First-principles data

compound  space group  case  theory  strain energy Es [meV per atom]  average in-plane stress (σxx + σyy)/2 (tensile > 0) [GPa]
tetragonal CsRbCaCl4  I4mm, No. 107  biaxially strained by +2.4% in the (001) plane, cell otherwise fixed  AM05  4.761  0.892
orthorhombic Ta2Nb2AsN3  Pmm2, No. 25  biaxially strained by +1.6% in the (001) plane, cell otherwise fixed  BEEF-vdW  11.96  9.405